[a fit to the RPA's screening (on r2SCAN's bands)] tetragonal MgZnTe2 (I-42d): inverse screening length = 1.13 Å⁻¹